formula & space group & system & theory & remark & result \\
\hline
orthorhombic TiV$_{2}$Mn & Immm & - & HSE06 & - & density of states within about 0.2 eV of the Fermi level 0.687 states/eV per atom; mean Fermi velocity 3.869 10⁵ m/s \\
orthorhombic Zr$_{2}$Ir$_{3}$PtSi$_{4}$ & C222 & - & HSE06 & - & density of states within about 0.4 eV of the Fermi level 0.273 states/eV per atom \\
(110)-oriented tetragonal Ta$_{2}$Mo surface & I4/mmm & 4.5 Å film & r²SCAN & doubtful & density of states within about 0.2 eV of the Fermi level 1.107 states/eV per atom \\
(110)-oriented orthorhombic Cd$_{2}$ZnSSe$_{2}$ surface & Cmc2$_{1}$ & 12.4 Å film & HSE06 & - & mean distance to the nearest neighbour 2.449 Å; distance between the film's outermost nuclei 12.69 Å; shortest distance between two atoms 2.354 Å \\
Ba5Sr4Mg & P4/mmm & (110) surface, 12.3 Å film & r²SCAN & - & surface energy 0.35 J/m² \\
(100)-oriented tetragonal Pt$_{4}$Si surface & P4/nmm & 7.9 Å film & LDA & doubtful & density of states within about 0.2 eV of the Fermi level 0.757 states/eV per atom \\
tetragonal CuAl$_{2}$AsSe$_{2}$ & I$\bar{4}$m2 & - & GGA-PBEsol & - & lowest optical phonon at the zone centre (negative if imaginary) 60.35 cm⁻¹ \\
Cd3TeSe2 & C2 & - & GGA-PBEsol & - & density of states within about 0.4 eV of the Fermi level 0.061 states/eV per atom; energy of mixing from CdTe and CdSe in the P3121 structure 9.999 meV/atom \\
Cu2HfSSe2 & C2/m & (001) surface, 6.6 Å film & r²SCAN & - & computed band gap 0.71 eV \\
Au5Ag4Ge & P4/mmm & (101) surface, 8.6 Å film & MS-B86bl & - & work function 4.44 eV \\
rhombohedral PbAt$_{2}$ & R$\bar{3}$m & isolated sheet, 1 layer & rev-vdW-DF2 & - & ionization potential 6.04 eV \\
rhombohedral SnSi$_{3}$C & R3m & - & PET-OMat-S (machine-learned potential) & - & volume 18.7 Å³ per atom \\
Hf2MoPtSi2 & Pmc21 & (110) surface, 10.1 Å film & HSE06 & - & density of states within about 0.2 eV of the Fermi level 0.416 states/eV per atom \\
monoclinic Pd$_{5}$CuGa$_{6}$ & C2/m & V$_{\mathrm{Ga}}^{×}$ center (8-fold site), 36-atom cell, from the pure elements & r2SCAN+SOC & doubtful: it includes the strain energy of another functional's geometry & formation energy 0.00 eV \\
Ta5Ru6Cu & Immm & (001) surface, 13.1 Å film & r²SCAN & - & surface energy 2.61 J/m² \\
triclinic Pt$_{5}$B$_{2}$ & P$\bar{1}$ & - & HISS & - & density of states within about 0.4 eV of the Fermi level 0.279 states/eV per atom \\